Calculated properties

Compound & Symmetry & System & Method & Remark & Result & experimental value \\
\hline
(111)-oriented cubic cesium hexabromohafnate surface & - & thickness t = 18.7 Å & HSE12s & - & E_vac − E_VBM 7.17 eV & - \\
Co2Cu3Ni & P3m1 & Ga_{Ni} (next to 6 Cu and 6 Ni), doped with 16.7% gallium & r2SCAN & - & average DOS within approximately ±0.4 eV of the Fermi level 0.639 states/eV per atom; spin polarization ratio near the Fermi energy -49.16 %; net spin magnetic moment per cell 23.28 Bohr magnetons; largest atomic spin magnetic moment 1.868 Bohr magnetons & - \\
rock salt strontium monoxide & - & Ce_{Sr}, 1 out of 16 & r2SCAN & doubtful: the moment doesn't fit the electron count, so bands are partly filled on this k-mesh & theoretical largest energy gap near the Fermi level 3.608 eV; theoretical occupied-unoccupied gap 0.000 eV & undoped SrO (Fm-3m): band gap = 5.8 eV \\
As2GaIn3P2 & R3m & Sn_{P} (site 1 of 4), 1 out of 12 & HSE06 & - & theoretical largest energy gap near the Fermi level 0.201 eV; theoretical occupied-unoccupied gap 0.000 eV & - \\
(100)-oriented CrI3Rb surface & C2/m & thickness t = 6.8 Å & HSE06 & - & largest atomic spin magnetic moment 3.837 Bohr magnetons & - \\
Pt3Ta4Ti & Cmmm & - & MACE-MPA-0 (machine-learned potential) & doubtful: it relaxed to a cell whose proportions differ from the given one's by over 8% & modulus of rigidity (Hill average) 49.72 GPa; isotropic Young's modulus in the Voigt–Reuss–Hill (VRH) scheme 139.2 GPa; maximum zone-centre phonon frequency ω_max of the modelled cell 190.1 1/cm; E_mix (ref. Ta5Pt3 and Ti5Pt3, both Cmmm) 5.769 meV/atom; Poisson's ratio (Voigt–Reuss–Hill average) 0.400; longitudinal sound velocity vl (polycrystalline) 4.184 km s⁻¹ & - \\
MgO4SnZn2 & Cm & V_{Zn}^{0} (site 2 of 2), vs. pure elements, 32 atoms/cell & LDA & doubtful: it includes the strain energy of another functional's geometry & formation energy E_f 0.94 eV & - \\
AuCo2CuSn4 & P-3m1 & - & PBEsol & without LO-TO splitting & highest Γ-point phonon frequency 245 1/cm & - \\